DFT results

Within r²SCAN, La2NiRhO6 [P21/c] is found to have a formation energy from the elements of -2.44 eV/atom.

the barium iron tantalum oxide Ba3FeTa2O9 [#164] was studied in r²SCAN, where its formation energy from the elements equals -3.07 eV/atom.

Within r²SCAN, TcZnSn4 intermetallic [#140] is found to have a formation energy from the elements of -0.04 eV/atom.

Within HSE06, ZnAl2Te4 [I-4] is found to have a formation energy from the elements of -0.61 eV/atom.